r²SCAN+U predicts that Co2LiO4 in P2/m, no. 10 has a largest magnetic moment from the spin density integrated over an atomic sphere of 1.02 μ_B.
r²SCAN+rVV10 predicts that ThYCs2S4 in P2/m, no. 10 has a cell volume per atom of 29.3 Å^3/atom.